Computed values

Compound & Case & Functional & Remark & Result \\
\hline
bare W(110) & reaction Hf(NMe2)4 → C8H23HfN4* + H* (by C-H scission; Hf(NMe2)4 = tetrakis(dimethylamido)hafnium) at a full inhibitor layer of butanal (bound by butanal → C4H7O* + ½ H2; 4.0 per nm²), less one molecule per cell,, 1.48 nm² cell, gas at 10 Pa & transition-state theory on rev-vdW-DF2//r²SCAN+rVV10 & not checked against measurements; with estimated vibrations & Arrhenius parameter E$_{a}$ for the rate constant from the adsorbed state at 250 °C 0.54 eV; log10 of the first-order rate constant for reaction of the adsorbed species, in s⁻¹, at 250 °C 3.3; log10 of the backward rate constant (s⁻¹) at 250 °C 4.9; log10 of the reaction probability at 250 °C -7.9 \\
amorphous Al$_{2}$O$_{3}$ film surface with an areal OH density of 7.2/nm² & reaction O-H* + Hf(MeCp)2Me(OMe) → O-Hf(MeCp)2(OMe)* + CH4 (Hf(MeCp)2Me(OMe) = methoxo(methyl)bis(methylcyclopentadienyl)hafnium), 2.22 nm² surface unit cell, gas-phase pressure of 10 Pa & transition-state theory on optB88-vdW//r²SCAN+rVV10 & r2SCAN+rVV10 missed its lab check on sticking probabilities; includes a rearrangement of the surface; one patch of a glass that a learned potential made; the slab has a lower form & Arrhenius parameter E$_{a}$ for the rate constant from the adsorbed state at 250 °C 0.53 eV; log10 of the first-order rate constant for reaction of the adsorbed species, in s⁻¹, at 250 °C 8.1 \\
bare (0001) face of ruthenium & reaction HfCp(NMe2)3 → C11H22HfN3* + H* (by C-H scission; HfCp(NMe2)3 = (cyclopentadienyl)tris(dimethylamido)hafnium) at a full inhibitor layer of ethanethiol (bound by EtSH → C2H5S* + ½ H2; 6.3 per nm²), less one molecule per cell,, 1.57 nm² surface unit cell, gas-phase pressure of 10 Pa & transition-state theory on r²SCAN+rVV10 & not checked against measurements; an unconfirmed saddle; the inhibitors move aside, over an unknown barrier; with estimated vibrations & Arrhenius parameter E$_{a}$ for the rate constant from the adsorbed state at 250 °C 1.83 eV; log10 A (s⁻¹), reaction from the adsorbed state, 250 °C 8.4; log10 of the first-order rate constant for reaction of the adsorbed species, in s⁻¹, at 250 °C -9.2; log10 of the reaction probability at 250 °C -22.0 \\
bare Mo(110) & reaction [C4H9O3P]H* + Mo(NtBu)2(NMe2)2 → [C4H9O3P]Mo(NtBu)2(NMe2)* + HNMe2 (Mo(NtBu)2(NMe2)2 = bis(tert-butylimido)bis(dimethylamido)molybdenum) at a full inhibitor layer of butylphosphonic acid (bound by BuPO3H2 → PC4H10O3* + ½ H2; 5.9 per nm²), less one molecule per cell,, 1.54 nm² cell, gas at 10 Pa & transition-state theory on optB88-vdW//r²SCAN+rVV10 & not checked against measurements; from a constrained structure, not a true saddle; the reference layer relaxed to a lower form; with estimated vibrations & Arrhenius parameter E$_{a}$ for the rate constant from the adsorbed state at 250 °C 4.48 eV; log10 of the first-order rate constant for reaction of the adsorbed species, in s⁻¹, at 250 °C -33.7; log10 of the reaction probability at 250 °C -45.6 \\
amorphous Si$_{3}$N$_{4}$ with 4.3 NH$_{2}$ and 4.3 NH per 100 Å² of surface & reaction Ru(chd)(CO)3 → Ru(chd)(CO)2* + CO (Ru(chd)(CO)3 = tricarbonyl(1,3-cyclohexadiene)ruthenium) at a full inhibitor layer of acetic acid (bound by AcOH + NH2* → C2H3O2* + NH3; 4.3 per nm²), less one molecule per cell,, 1.16 nm² surface unit cell, gas-phase pressure of 10 Pa & transition-state theory on r²SCAN+rVV10 & not checked against measurements; an unconfirmed saddle; its edge-sharing tetrahedra may be unusually reactive; one patch of a glass that a learned potential made; the slab has a lower form; with estimated vibrations & Arrhenius parameter E$_{a}$ for the rate constant from the adsorbed state at 250 °C 1.67 eV; log10 A (s⁻¹), reaction from the adsorbed state, 250 °C 13.8; log10 of the first-order rate constant for reaction of the adsorbed species, in s⁻¹, at 250 °C -2.3; log10 of the backward rate constant (s⁻¹) at 250 °C 7.7; log10 of the reaction probability at 250 °C -13.7 \\
clean (100) surface of TiN & reaction HfCl4 → HfCl3* + Cl* at a full inhibitor layer of butanal (bound by butanal → C4H7O* + ½ H2; 5.6 per nm²), 1.78 nm² surface unit cell, gas-phase pressure of 10 Pa & transition-state theory on optB88-vdW//r²SCAN+rVV10 & not checked against measurements; an unconfirmed saddle; other bonds change too; with estimated vibrations & Arrhenius parameter E$_{a}$ for the rate constant from the adsorbed state at 250 °C 0.05 eV; log10 of the first-order rate constant for reaction of the adsorbed species, in s⁻¹, at 250 °C 11.2; log10 of the backward rate constant (s⁻¹) at 250 °C 5.5; log10 of the gross forward rate per site in s⁻¹ at 250 °C, not corrected for the reverse reaction 3.2 \\
amorphous HfO$_{2}$ film surface with an areal OH density of 6.7/nm² & reaction O-H* + SiMe2(nBu)(NMe2) → O-SiMe2(nBu)* + HNMe2 (SiMe2(nBu)(NMe2) = butyl(dimethylamino)dimethylsilane), 1.19 nm² surface unit cell, gas-phase pressure of 10 Pa & transition-state theory on ωB97M-V//r²SCAN+rVV10 & r2SCAN+rVV10 missed its lab check on sticking probabilities; crowded by its periodic images; one patch of a glass that a learned potential made & Arrhenius parameter E$_{a}$ for the rate constant from the adsorbed state at 250 °C 1.29 eV; log10 of the first-order rate constant for reaction of the adsorbed species, in s⁻¹, at 250 °C -0.5 \\
amorphous SiO$_{2}$ film surface with an areal OH density of 4.1/nm² & reaction O-H* + Hf(OiPr)4 → O-Hf(OiPr)3* + iPrOH (Hf(OiPr)4 = tetraisopropoxohafnium) at a full inhibitor layer of (dimethylamino)trimethylsilane (bound by SiMe3(NMe2) + H* → SiC3H9* + C2H7N; 2.8 per nm²), less one molecule per cell,, 1.45 nm² surface unit cell, gas-phase pressure of 10 Pa & transition-state theory on optB88-vdW//r²SCAN+rVV10 & not checked against measurements; crowded by its periodic images; from a constrained structure, not a true saddle; one patch of a glass that a learned potential made; the slab has a lower form; with estimated vibrations & Arrhenius parameter E$_{a}$ for the rate constant from the adsorbed state at 250 °C 0.11 eV; log10 of the first-order rate constant for reaction of the adsorbed species, in s⁻¹, at 250 °C 9.8 \\
bare (0001) face of cobalt & reaction [C5H7O2]* + HfCl4 → Cl* + [C5H7O2]HfCl3* at a full inhibitor layer of acetylacetone (enol) (bound by Hacac → C5H7O2* + ½ H2; 2.7 per nm²), less one molecule per cell,, 1.47 nm² surface unit cell, gas-phase pressure of 10 Pa & transition-state theory on r²SCAN+rVV10 & not checked against measurements; a higher saddle may lie on the way; from a constrained structure, not a true saddle; with estimated vibrations & Arrhenius parameter E$_{a}$ for the rate constant from the adsorbed state at 250 °C 0.36 eV; log10 A (s⁻¹), reaction from the adsorbed state, 250 °C 13.1; log10 of the first-order rate constant for reaction of the adsorbed species, in s⁻¹, at 250 °C 9.6; log10 of the backward rate constant (s⁻¹) at 250 °C 10.6; log10 of the gross forward rate per site in s⁻¹ at 250 °C, not corrected for the reverse reaction 4.1 \\
bare (111) face of copper & reaction Hf(NEtMe)4 → C12H31HfN4* + H* (by C-H scission; Hf(NEtMe)4 = tetrakis(ethylmethylamido)hafnium) at a full inhibitor layer of ethanol (bound by EtOH → C2H5O* + ½ H2; 4.7 per nm²), less one molecule per cell,, 1.48 nm² surface unit cell, gas-phase pressure of 10 Pa & transition-state theory on rev-vdW-DF2//r²SCAN+rVV10 & not checked against measurements; with estimated vibrations & Arrhenius parameter E$_{a}$ for the rate constant from the adsorbed state at 250 °C 1.16 eV; log10 of the first-order rate constant for reaction of the adsorbed species, in s⁻¹, at 250 °C 1.2; log10 of the reaction probability at 250 °C -12.4 \\
amorphous Ta$_{2}$O$_{5}$ film surface with an areal OH density of 4.7/nm² & reaction [C4H9S]* + MoO2Cl2 → Cl* + [C4H9S]MoO2Cl at a full inhibitor layer of butanethiol (bound by BuSH + OH* → C4H9S* + H2O; 3.1 per nm²), 1.27 nm² surface unit cell, gas-phase pressure of 10 Pa & transition-state theory on rev-vdW-DF2//r²SCAN+rVV10 & not checked against measurements; an unconfirmed saddle; one patch of a glass that a learned potential made; the slab has a lower form; with estimated vibrations & Arrhenius parameter E$_{a}$ for the rate constant from the adsorbed state at 400 °C 0.50 eV; log10 of the first-order rate constant for reaction of the adsorbed species, in s⁻¹, at 400 °C 9.5; log10 of the backward rate constant (s⁻¹) at 400 °C 7.3; log10 of the reaction probability at 400 °C -3.9 \\
amorphous MoO3 with 4.1 OH per nm² (a model of molybdenum's native oxide) & reaction MoF6 → MoF5* + F* (with one of the surface's OH pulled off it and onto the Mo, so that the unit has no bond to the surface), 1.46 nm² cell, gas at 10 Pa & transition-state theory on r²SCAN+rVV10 & this method missed its lab check on sticking probabilities; from a constrained structure, not a true saddle; one patch of a glass that a learned potential made; with estimated vibrations & Arrhenius parameter E$_{a}$ for the rate constant from the adsorbed state at 250 °C 0.38 eV; log10 A (s⁻¹), reaction from the adsorbed state, 250 °C 14.0; log10 of the first-order rate constant for reaction of the adsorbed species, in s⁻¹, at 250 °C 10.3; log10 of the gross forward rate per site in s⁻¹ at 250 °C, not corrected for the reverse reaction 0.9 \\